DFT results

Formula; System; Functional; Remark; Result
amorphous phase of In-Ga-Zn-O with 2:1:1 cation stoichiometry; In atom (bonded to 5 O at 2.01 to 2.45 Å), no defects, quench #3; LAK on r2SCAN geometries; "such values missed their lab check, which had only other elements; a learned potential made the glass"; quadrupole coupling constant C_Q of ¹¹⁵In -400 MHz
inward diffusion of N at the Pt(111) surface; 2.1 N atoms/nm², from its most stable site on the surface to that up to 2.15 Å deep; r2SCAN+rVV10 + harmonic transition-state theory on rescaled rev-vdW-DF2 geometries and vibrations; -; "decimal logarithm of the rate constant k in reciprocal seconds at 200 °C 3.5; decimal logarithm of the rate constant k in reciprocal seconds at 300 °C 5.2; decimal logarithm of the rate constant k in reciprocal seconds at 400 °C 6.3"
gas-phase ligand exchange Mo(CH2CHCH2)Cp(CO)2 + AlH3 → MoH(CH2CHCH2)(CO)2 + AlH2Cp; -; r2SCAN-D4//ωB97X-D3(BJ); not checked against measurements; enthalpy of reaction at 298 K 189.3 kJ/mol
α-cristobalite SiO2(101) with 4.9 single silanols per nm²; band of the O-H stretch of weakly hydrogen-bonded OH bonded to Si (one mode per cell) at the reacting site before the step O-H* + GaMe3 → O-GaMe2* + CH4, 1.6 nm² cell; r2SCAN+rVV10; such values missed their lab check in r2SCAN+rVV10; "wave number (harmonic) 3697 cm-1; harmonic frequency with H replaced by D 2693 cm-1"
C2H6* → C2H5* + H* on Ir(211); -; rev-vdW-DF2; this method missed its lab check; "barrier height from the adsorbed reactant to the transition state 0.23 eV; transition-state energy referenced to the vapor-phase reactant -0.15 eV"
Sn-doped 4H-SiC (P6₃mc, 3.0×10²¹ cm⁻³, 6.25% of Si sites substituted); ordered array of neutral impurities on hexagonal (h) sites, 4 nearest-neighbor C, pure host's r2SCAN lattice, local symmetry 3m, spin-orbit coupling neglected; r2SCAN; not checked against measurements; computed Eg (undoped host) 2.605 eV
Si(100)-(2×1) slab fully H-capped at the dimers, one H per dimer atom; "etch step (*Ge)(*Si)(*SiH)SiF + HF(g) + H2O(g) → (*Ge)(*SiH)SiF2 + *SiH + H2O(g) (HF breaking the Si-Si back bond, with H2O as the proton's relay; Ge in place of one of the site's Si neighbours), simulation cell with a 1.18 nm² cross-section parallel to the surface"; r2SCAN+rVV10; not checked against measurements; "total binding energy of the two co-adsorbed molecules before reaction (negative if bound) -0.88 eV; energy of reaction between the separated reactants and the separated products -0.90 eV; reaction energy with products still adsorbed, relative to the separated reactants -1.25 eV; E_des(product) 0.35 eV"
amorphous phase of In-Ga-Zn-O with 3:2:1 cation stoichiometry; "O atom (bonded to 2 In and 1 Ga; 3.30 Å from the defect) at an O vacancy (charge +2; the missing O was bonded to 3 In and 1 Ga; nearest metals In at 2.1 Å, In at 2.5 Å, In at 2.5 Å, Ga at 2.8 Å and Ga at 3.7 Å)"; LAK on r2SCAN geometries; "such values missed their lab check; a learned potential made the glass"; ¹⁷O quadrupolar coupling constant C_Q 5.70 MHz
thermal ALD of CuAl2 on Al-terminated θ-CuAl2(001) from Cu(P(CH3)3)(acac), then AlH3(N(CH3)3); doses: 10 Pa for 2 s then 100 Pa for 10 s, with 5 s purges, acac: acetylacetonate; a mean-field microkinetic model on RPBE//rev-vdW-DF2 (worse than guessing on published processes); "this model missed its lab check; the precursor already loosens a ligand as it lands; the model has no sink for the precursor's carbon, so any that stays limits growth; saturation is unsure, as dense layers rebuild the surface; the cycles deposit an excess of the co-reactant's metal, with solid Al2O3 favoured; the co-reactant alone keeps depositing its own metal"; "net Al GPC at 400 °C 500000 atoms/nm²; net Cu GPC at 400 °C 0.015 atoms/nm²"
β-Si3N4(0001) surface with 6.0 NH2 and 6.0 NH groups per nm²; "C atom (in C4H12NSi; bonded to 3 H and C; one of 3 alike) of the adsorbed product of the step N-H* + SiH2(NHtBu)2 → N-SiH2(NHtBu)* + tBuNH2, 0.67 nm⁻² coverage"; HSE06 ΔSCF on r2SCAN+rVV10 geometries; "its lab check passed, but had no case like this; the product may have lower forms"; C 1s core ionization energy (relative to the vacuum level of the surface with no adsorbate, calibrated using one experimental peak) 289.32 eV
the gas-phase dissociative electron attachment e⁻ + SnCl3(NCO) → SnCl2(NCO)⁻ + Cl; -; PBE0-D3(BJ)//ωB97X-D3(BJ); not checked against measurements; thermochemical threshold at 0 K -0.57 eV
electron-impact cracking of TaClBr gas to TaBr⁺ + Cl + 2e⁻; -; PBE0-D3(BJ)//ωB97X-D3(BJ); "not checked against measurements; a ground state's spin is unsure"; thermochemical threshold at 0 K 12.46 eV